First-principles data

* initially clean Ru(10-10) with 17.4 O atoms added per nm², recoil ejection of O from the surface, kick along the outward normal to the O atom, which has 2 O-Ru bonds to the surface and is outermost, 0.92 nm² cell at 0 K, one trajectory after a recoil of 6.749 eV: r2SCAN molecular dynamics rise of the O (at 6.14 fs) 0.54 Å, rise of the O (at 13.39 fs) 1.06 Å, rise of the O (at 22.59 fs) 1.58 Å, rise of the O (at 34.46 fs) 2.08 Å, rise of the O (at 49.48 fs) 2.53 Å, rise of the O (at 72.99 fs) 3.04 Å
* Sn substituting for Ga near the a-HfO2/a-InGaZnO4 interface, 2.9 Å into the amorphous InGaZnO4 from interface 1, at a site bonded to 4 O, Fermi level at the VBM of amorphous InGaZnO4, against grey Sn and α-Ga: DFT-HSE06 (remark: one site in one model; a hybrid's energy for a metal is a doubtful reference; not checked against measurements) formation energy (charge +1) -1.65 eV
* TaO(C2H4NO2)(OH)4²⁻ ion in water solution, octahedral, singlet, ligand bound by 1 amine N; ligand, in any protonation state: glycinate: ωB97M-V/SMD//B3LYP-D4 with 12 explicit outer waters total intrinsic atomic orbital charge on the outer waters -0.67 e
* interstitial Y in amorphous W39Si23N38, relaxed from the largest voids, mean over sites: RPBE on r2SCAN geometries (remark: the same calculation in r2SCAN missed its lab check; a learned potential made the glass; an estimate, as the glass settled further at some sites; a lower path may be missing; the glass settled further at some sites; single hops understate the barrier to diffusion) solution energy at the easiest hop's saddle (against bulk Y) 0.32 eV
* cubic BAs (F-43m), Ti on B's site, net spin 0 μB at charge +1 and 1 μB at charge 0, in a metastable form at charge 0: HISS (remark: it has rearranged away from the named sites) mass-weighted displacement ΔQ between the charge states (+1/0) 2.12 amu^½ Å, largest displacement of an atom between the charge states (+1/0) 0.27 Å
* gaseous NbF5(NHMe2)⁺, doublet, in loosely held pieces, cation of: (dimethylamine)pentafluoroniobium: ωB97X-D3(BJ) Hirshfeld charge on the Nb atom 1.20 e, least positive Hirshfeld charge on one F atom -0.27 e, most positive Hirshfeld charge on one F atom -0.19 e, Hirshfeld spin population on the Nb atom 0.00, Hirshfeld spin population on each F atom 0.00
* hydroxylated wurtzite ZnO(10-10) slab with surface densities of 3.0 terminal OH, 3.0 bridging OH and 3.0 H2O per nm², C atom (in C9H24HfN3; bonded to 3 H and C; one of 3 alike) of the adsorbed product of the step O-H* + Hf(NEtMe)4 → O-Hf(NEtMe)3* + HNEtMe, coverage 0.75 per nm²: HSE06 ΔSCF on r2SCAN+rVV10 geometries (remark: its lab check passed, but had no case like this; the product may have lower forms) core-level C 1s binding energy (from the vacuum level of the adsorbate-free surface, calibrated to one measured line) 289.16 eV
* NH2/NH-terminated β-Si3N4(0001) (6.0 and 6.0 nm⁻², respectively), etch step (*N)2(*NH)Si(NH2) + HF(g) + MeOH(g) → (*N)2(*NH)SiF + CH3OH(g) + NH3(g) (HF replacing NH2, with MeOH as the proton's relay), 1.50 nm² cell: ωB97M-V//r2SCAN+rVV10 (remark: not checked against measurements) reaction energy (from the separated reactants to the separated products) -0.99 eV, reaction energy (from the separated reactants to the adsorbed products, before desorption) -1.78 eV, desorption energy of both gaseous products 0.79 eV
* H2* on Si-terminated tetragonal WSi2(112) with F* preadsorbed at 7.2 nm⁻², 1.24 nm² cell: rev-vdW-DF2 (remark: this method missed its lab check on clean surfaces; the surface itself rearranges; may include a further rebuilding of the surface) adsorption energy (negative if bound) -0.10 eV, change in adsorption energy from the clean surface (positive if weaker) -0.03 eV
* Ga-Zn-O in the amorphous phase (Ga:Zn at. ratio 1:2), O atom (neighbours Zn at 1.92 Å (which has 3 O), Zn at 1.95 Å (4 O), Zn at 1.97 Å (4 O), Zn at 2.10 Å (4 O); 2.84 Å from the defect) at an O vacancy holding one H (charge 0; as H on metal; the missing O was bonded to 4 Zn; nearest metals Zn at 1.5 Å, Zn at 1.6 Å, Zn at 1.8 Å, Zn at 2.4 Å and Zn at 3.5 Å): LAK on r2SCAN geometries (remark: not checked against measurements; a learned potential made the glass; this form is never the stable one in HSE06) isotropic ¹⁷O hyperfine coupling -46.4 MHz, principal ¹⁷O hyperfine value (smallest in size) -35.6 MHz, principal ¹⁷O hyperfine value (middle in size) -35.9 MHz, principal ¹⁷O hyperfine value (largest in size) -67.6 MHz
* amorphous indium gallium zinc oxide with an atomic ratio of In:Ga:Zn = 1:1:4, O atom (bonded to 2 In and 1 Zn at 1.86 to 2.10 Å), defect-free, quenched sample 6: r2SCAN with semicore states (remark: such values missed their lab check; a learned potential made the glass) quadrupole coupling C_Q of ¹⁷O 5.21 MHz
* MFM capacitor at 0 V (ferroelectric: tetragonal P4mm PbTiO3 (001), both electrodes: Cr (001)), 17 cation planes thick, ending in PbO, bcc Cr strained to fit the film, abrupt single-domain model: r2SCAN+rVV10 (remark: this method missed its lab check; carriers spilled into the film in r2SCAN+rVV10, so barriers and fields reflect a pinned band edge, not the interface; electrons in the film probably pin an interface's barrier; includes any change in the interface's bonding) change in the electron barrier on polarization switching (pointing away from the electrode minus toward it) -0.17 eV